DFT results

With r2SCAN-D4/SMD//B3LYP-D4, we obtain for SiGe cluster model GeH(SiH3)2-H undergoing Ge-H oxidation by H2SO5 in water (one-step oxidation by 1 molar preassociated etchant with 3 added explicit waters) (remark: this method missed its lab check) a G(reactant complex) − G(separated reactants) at 25 °C of 35.5 kJ/mol, a transition-state Gibbs free energy relative to separated reactants, Ge-O and H-O formation, Ge-H and O-O cleavage and H transfer at 25 °C of 71.0 kJ/mol and a Gibbs free energy change from the separated reactants to the product complex at 25 °C of -340.4 kJ/mol.

With GGA-PBEsol, we obtain for the band of the antisymmetric C-H stretch of CH3 bonded to Si (the higher in wavenumber of 2 such; 2 modes per cell) at the reacting site after the step O-H* + O-SiMe2(NMe2)* → (O)2SiMe2* + HNMe2 (earlier: SiMe2(NMe2)2 binds at O-H and loses NMe2 as HNMe2) on hydroxylated α-Al2O3(0001) surface with 15.3 bridging OH groups per nm² (in-plane cell area of 1.4 nm²) (remark: not checked against measurements; the product may have lower forms; rough, from few k-points) a per-cell infrared absorption intensity summed over x and y in the surface plane of 43 km/mol.